We ran r2SCAN+D4 on BiLu₂S₆Sb in R3 and found that its net magnetic moment μ is 0.00 μB/atom.